Calculated properties

According to GFN1-xTB (tight binding), MoSeS (space group P-3m1) (remark: doubtful: it relaxed to a cell whose proportions differ from the given one's by over 8%) has a volume of 19.0 Å³/atom.
At the DFT (PBE) level, vanadium(V) oxide (space group I4/mmm) shows a density of 2.772 g/cm³, a mean distance to the nearest neighbour of 1.790 Å, a lattice constant a of 4.975 Å, a lattice constant c of 8.804 Å and a mean distance from the V site to its 5 nearest neighbours of 1.803 Å. Experimentally, V2O5 (Pmmn) has a density of 3.335 g/cm³.
According to hybrid DFT (HSE06), Ba$_2$TiRuO$_6$ (space group P4/mmm) (under biaxial strain of +1.5% in the (100) plane) (remark: doubtful) has a net magnetic moment of 0.01 μB/atom.
According to r2SCAN+D3(BJ), Mg$_3$Cu$_2$O$_4$Cl$_2$ (space group I4/mmm) has a volume of 12.7 Å³/atom.
According to rSCAN, PdPtSn2 (space group Pmn21) (+1.5% shear strain between [010] and [100]) has a density of states within about 0.2 eV of the Fermi level of 0.232 states/eV per atom.
According to DFT-LDA, Ga$_2$AlN$_3$ (space group P3m1) (shear strain of +6.75% between the [1$\bar{1}$00] and [0001] directions) has a mean electron effective mass of 0.20 m_e.
At the PET-OMat-S (machine-learned potential) level, cubic silver(I) oxide (space group Pn$\bar{3}$m) (ε = +1.6% along [110], all other strain components zero) shows an energy relative to the unstrained cell of 1.084 meV/atom and a uniaxial stress, positive in tension of 1.163 GPa.
At the DFT (PBEsol) level, AgMg$_2$GaS$_4$ (space group Pmn2$_1$) shows a mean electron effective mass of 0.21 m_e.
At the DFT (PBE) level, TiSiC$_2$ (space group P3m1) (under biaxial strain of +1% in the (0001) plane) shows a lowest optical phonon at the zone centre (negative if imaginary) of 202.4 cm⁻¹.
According to DFT (PBE), Na$_5$MnO$_5$ (space group C2/c) (ferromagnetic order) has a net magnetic moment of 0.18 μB/atom.
According to PBE+U, EuNd$_2$S$_4$ (space group I$\bar{4}$2d) has a volume of 23.2 Å³/atom.
At the DFT (PBE) level, Ga4P3N (space group P-43m) shows a shear modulus (Hill average) of 56.44 GPa, a Young's modulus (Hill average) of 139.9 GPa, an elastic constant C11 of 143.3 GPa, an elastic constant C12 of 62.39 GPa, an elastic constant C44 of 70.56 GPa and a Poisson's ratio (Hill average) of 0.239.
According to DFT (PBE), strontium hafnium ruthenium oxide (Sr2HfRuO6) (space group P4/mmm, tetragonal) (-2.4% biaxial (100) strain at constant perpendicular cell length) has a mean distance to the nearest neighbour of 2.137 Å, a shortest distance from Sr to its first shell of neighbours of 2.792 Å and a longest distance from Sr to its first shell of neighbours of 2.861 Å.
According to HSE06@PBE, K$_2$BiCPO$_7$ (space group P2$_1$/m) (+3% [100] uniaxial strain) has a calculated smallest direct gap of 5.421 eV.
At the DFT (PBE) level, CdZn4S5 (space group I-4m2) (+3% biaxial strain in the (110) plane) shows a strain normal to the (110) plane of -3.745 %.
According to DFT (PBEsol), chalcopyrite CuBS$_2$ (under biaxial strain of -2.4% in the (001) plane) has a static dielectric constant of 9.8.
At the DFT-LDA level, ScCu$_2$InO$_4$ (space group C2/m) (under biaxial strain of -1% in the (001) plane) shows a volume of 12.7 Å³/atom.
At the DFT (r2SCAN) level, AlGa2As3 (space group P3m1) shows a lattice constant a of 4.011 Å, a lattice constant c of 9.823 Å, a density of 4.745 g/cm³ and a mean distance to the nearest neighbour of 2.454 Å.
At the PET-MAD-S 1.6 (machine-learned potential) level, MgZn$_3$O$_4$ (space group P3m1) (-3% [0001] uniaxial strain) shows a volume of 11.7 Å³/atom.
At the r2SCAN+rVV10 level, gold difluoride (space group Pbca) (remark: doubtful) shows a volume of 14.9 Å³/atom.
At the PET-OMat-S (machine-learned potential) level, PtCo3Si4 (space group R3) shows a shear modulus (Hill average) of 75.52 GPa, a Young's modulus (Hill average) of 202.0 GPa, an elastic constant C11 of 307.5 GPa, an elastic constant C12 of 154.3 GPa, an elastic constant C13 of 147.5 GPa and an elastic constant C33 of 348.9 GPa.
According to HSE06@PBE, SrPSe$_3$ (space group P2$_1$/c) has a calculated smallest direct gap of 3.059 eV.
At the PET-OMAD-S (machine-learned potential) level, InGaPSb (space group Pm) (-0.75% [100] uniaxial strain) shows an energy relative to the unstrained cell of 0.215 meV/atom and a uniaxial stress, positive in tension of -0.341 GPa.
At the PET-MAD-S 1.6 (machine-learned potential) level, rhombohedral perovskite potassium niobate (+2% [0001] uniaxial strain) shows an energy relative to the unstrained cell of 3.024 meV/atom and a uniaxial stress, positive in tension of 3.633 GPa.